AgPd3Zn2Si4 (C2); rev-vdW-DF2 (remark: doubtful: it includes the strain energy of another functional's geometry); energy of mixing from Pd2ZnSi2 and Ag2ZnSi2 in the C2/m structure -6.715 meV/atom